Simulation summary

Task: estimate the BLYP result for the (001) surface of Rh2WO6 (P42/mnm) (4.5 Å film).
Answer: E_vac − EF 4.56 eV